We ran binary-encounter-Bethe (BEB) theory on Hartree-Fock orbitals with an ωB97M-V threshold on gaseous GeMe2I2 (name: diiododimethylgermane) (remark: this method missed its lab check) and found that its maximum total electron ionization cross section σ_max is 19.3 Å².

When the band of the O-H stretch of hydrogen-bonded OH bonded to Si (one mode per cell) at the reacting site after the step O-HfCl(OH)2* + H2O → O-Hf(OH)3* + HCl (earlier: HfCl4 binds at O-H and loses Cl as HCl, then H2O replaces the grafted group's Cl with OH, releasing HCl (twice)) on α-cristobalite SiO2(101) with 4.9 single silanols per nm² (1.6 nm² cell) is calculated with PBEsol (remark: the product may have lower forms), the d_avg of the bonds involved in the stretching mode is 1.007 Å.

When Ruddlesden-Popper Ba4Hf3O10 ((001) film at +2% biaxial strain, space group Cmce, the ideal Ruddlesden-Popper cell's axes a ≤ b) is calculated with LDA (remark: not checked against measurements; functionals give different space groups), the a is 4.208 Å, the unit-cell edge length b is 4.208 Å, the cell parameter along the c axis is 29.345 Å, the volume per f.u. is 259.78 Å^3 and the average cation–anion–cation bond angle between linked octahedra is 175.5 deg.

We ran r2SCAN on N diffusion along the Σ7 (0001) twist grain boundary in hcp Ru (remark: this method missed its lab check) and found that its ΔE for moving the solute from its most stable bulk Ru site to the segregation site (negative = downhill) is -1.50 eV.

When H out-diffusion at the Mo(111) surface (most weakly held atom of an adsorbed H layer, 15.5 atoms per nm² (8 per cell), remainder left on the surface, deeper minimum (2.15–4.3 Å) to shallower minimum (≤ 2.15 Å), both lowest-energy sites, tunneling ignored) is calculated with BEEF-vdW + harmonic transition-state theory on rescaled rev-vdW-DF2 geometries and vibrations (remark: not checked against measurements; the saddle leads to a state with another adatom moved), the rate constant at 200 °C expressed as log₁₀(k/s⁻¹) is 10.8, the rate constant at 300 °C expressed as log₁₀(k/s⁻¹) is 11.2 and the rate constant at 400 °C expressed as log₁₀(k/s⁻¹) is 11.6.

We ran HSE06 on Ga_As point defect near the interface of a coherent In0.5Ga0.5As epilayer on InP(001) (distance into In0.5Ga0.5As from interface 1: 3.8 Å, first coordination shell of 2 Ga and 2 In) (remark: one site in one model; this method missed its lab check) and found that its thermodynamic charge-state transition energy (0/-1) from the valence band top of In0.5Ga0.5As is 0.44 eV, its CTL (0/-1) depth below the In0.5Ga0.5As CBM is 0.08 eV, its thermodynamic charge-state transition energy (0/-1) from the valence band top of InP is 0.90 eV and its CTL (0/-1) depth below the InP CBM is 0.42 eV.

We ran harmonic transition-state theory on rev-vdW-DF2 on CH2CH(O)CCH(ads) → CHCCH(CH)O(ads) + H(ads) on the Rh(100) surface (remark: this method missed its lab check on barriers) and found that its decadic logarithm of the forward rate coefficient in s⁻¹ at 200 °C is 9.3, its decadic logarithm of the forward rate coefficient in s⁻¹ at 300 °C is 9.9, its decadic logarithm of the forward rate coefficient in s⁻¹ at 400 °C is 10.4 and its log10 of the reverse reaction rate per site in s⁻¹ at unit coverages and 300 °C is 8.5.

We ran LC-ωPBE-D3(BJ)/SMD//B3LYP-D4 on HF attack with Si–N bond breaking at the SiF2-NH site of a SiF2NH(SiH2NH)3 ring cluster representing silicon nitride in aqueous medium (with 3 extra explicit water molecules and 1 M etchant, via an associative route) (remark: this method missed its lab check; the change with temperature is unreliable; ωB97M-V's Si-N barriers are far below those from measured etch rates) and found that its log₁₀(k_TST/s⁻¹) per bond (80 °C, [etchant] = 1 M) is 6.1.